DFT results

monoclinic AuBr2ClNa4 in No. 10
functional: DFT (r2SCAN)
average bond length from Br to its 6 closest atoms: 2.956 Å